Simulation summary

formula, symmetry, case, method, average distance between the defect Mg atom and 4 neighboring N atoms [angstrom]
β-Si3N4, P63/m, "Ge on Si's site next to Mg on Si's site, charge -1, Cs symmetry", RPBE at r²SCAN's lattice, 1.932